DFT results

With HSE06, we obtain for rutile TiO$_2$ a theoretical band gap of 3.4 eV. In experiments on it, the band gap is 3.1 eV (rutile, nominal reported gap).
With r2SCAN, we obtain for Si on the B site in a sheet of UB$_2$O$_6$ (1 in 6) (remark: doubtful: the cell isn't fully relaxed) a work function of 5.2 eV.
Calculations on a neutral vacancy on the Co sublattice (site 2 of 3) in Co$_5$Ga$_3$ (space group #65) (32-atom cell, Co-rich) with PBEsol yield a formation energy of 0.4 eV.
With DD-r2SCANH, we obtain for ZnN$_6$ (space group #5) a theoretical widest gap near the Fermi level of 6.724 eV and a theoretical gap between filled and empty levels of 6.724 eV.
Calculations on a NaGaO$_2$(110) slab (space group #122) (5.5 Å film) with HSE06 yield a theoretical band gap of 3.9 eV.
Calculations on a neutral Cd vacancy (site 1 of 2) in CdZn2O3 (space group Pm) (24-atom cell, from the pure elements) with SevenNet-0+D3(BJ) (machine-learned potential) yield a formation energy of 4.7 eV.
Calculations on a TiVO$_3$(110) slab (space group #11) (9.8 Å film) with r2SCAN (remark: doubtful) yield a work function of 3.3 eV.
Calculations on a neutral vacancy on the Na sublattice in NaTaN$_2$ (space group #122) (32-atom cell) with revPBE0 (remark: doubtful: the run may have ended in a false, metastable or unconverged electronic or spin state) yield a theoretical widest gap near the Fermi level of 3.512 eV, a theoretical gap between filled and empty levels of 0.000 eV and a largest spin moment on one atom of 0.166 μB.
With r2SCAN+SOC, we obtain for a CdInSbS(11$\bar{2}$0) slab (space group #160) (11.0 Å film) an electron affinity of 4.0 eV.
With HSEsol, we obtain for a Sr$_2$Sn(001) slab (space group #62) (15.0 Å film) a theoretical smallest direct gap of 0.415 eV.
With PBEsol, we obtain for Cs substituting for K in KTlTe5 (space group Cm) (1 in 4) a density of states within about 0.4 eV of the Fermi level of 0.201 states/eV per atom.
Calculations on the (10-10) surface of CoAgAl2 (space group P-3m1) (9.8 Å film) with HSE06 (remark: doubtful: it includes the strain energy of another functional's geometry) yield a surface energy of 0.8 J/m2.
With HSE06, we obtain for a Ni$_4$Cu$_4$Zn(001) slab (space group #139) (5.3 Å film) a density of states within about 0.2 eV of the Fermi level of 0.425 states/eV per atom.
With HISS, we obtain for a CuPtSb(001) slab (space group #64) (9.7 Å film) a work function of 4.9 eV.
With MS0, we obtain for a Ba$_2$VO$_4$(001) slab (space group #139) (6.6 Å film) an electron affinity of 0.7 eV.
Calculations on HgIn$_2$PbCl$_4$ (space group #12) with PBEsol (remark: doubtful: it relaxed to a cell whose proportions differ from the given one's by over 8%) yield a mean electron effective mass of 0.36 m_e.
Calculations on a neutral Te-on-Se antisite (site 4 of 5) in Zn$_6$Se$_5$Te (space group #8) (36-atom cell) with r2SCAN yield a mean outward shift of the defect site's first shell of neighbours of 0.130 Å and a largest shift of a host atom of 0.133 Å.
With r2SCAN, we obtain for a TiCo$_3$(100) slab (space group #139) (5.3 Å film) (remark: doubtful: it includes the strain energy of another functional's geometry) a surface energy of 2.5 J/m2.
Calculations on a Ti$_2$PdSi$_2$(100) slab (space group #127) (9.3 Å film) with r2SCAN+SOC yield a theoretical band gap of 0.0 eV.
Calculations on La$_2$AgSi$_3$ (space group #187) with HSE06 (remark: doubtful: it includes the strain energy of another functional's geometry) yield a formation energy of -0.7 eV/atom.
With HSE06, we obtain for Zr$_3$Ti$_2$TaN$_6$ (space group #12) a density of states within about 0.4 eV of the Fermi level of 0.326 states/eV per atom.
Calculations on LiAuS$_2$ (space group #12) with MS0 yield a volume of 19 Å³/atom.
Calculations on ordered Hf$_{0.5}$Ti$_{0.5}$N (space group #194) with PBEsol yield a bulk modulus of 273 GPa.
With mBEEF, we obtain for a film with its surfaces parallel to the (110) planes of Sc$_5$GeS$_4$ (about 12 Å thick ({210} on the underlying cubic axes), with Y for the outermost Sc) a work function of 2.2 eV.
With PET-OMat-S (machine-learned potential), we obtain for La4PtNi3 (space group Pmm2) a bulk modulus of 60 GPa.
With PBEsol, we obtain for FeIr$_2$Rh (space group #25) (remark: not the ground state; without LO-TO splitting) a highest zone-center phonon frequency of 232 cm-1.
With r2SCAN+rVV10, we obtain for Ge$_2$As$_2$Te$_5$ (space group #164) a lattice constant a of 4.111 Å and a lattice constant c of 16.90 Å. In the lab, it shows a = 4.084, c = 17.01 Å (trigonal).
Calculations on Zr$_4$SnC$_2$Se (space group #187) with HSE06 (remark: doubtful: it includes the strain energy of another functional's geometry) yield a formation energy of -1.2 eV/atom.
Calculations on a neutral vacancy on the Sb sublattice (site 1 of 2) in Al$_8$PAs$_5$Sb$_2$ (space group #8) (48-atom cell) with PBE0 (remark: doubtful: the run may have ended in a false, metastable or unconverged electronic or spin state) yield a theoretical gap between filled and empty levels of 0.000 eV, a net spin moment of the cell of 0.500 μB and a largest spin moment on one atom of 0.076 μB.
With PET-OMat-S (machine-learned potential), we obtain for a neutral vacancy on the La sublattice in La$_2$Rh$_3$Ge (space group #166) (24-atom cell, from the pure elements) a formation energy of 1.4 eV.
Calculations on Nb$_2$WSe$_6$ (space group #12) with HSE06+D3(BJ) yield a theoretical band gap of 0.0 eV.
Calculations on Rh on the Nb site in cubic pyrochlore Ca$_2$Nb$_2$O$_7$ (1 in 8) with PBEsol yield a substitution energy of 8.0 eV.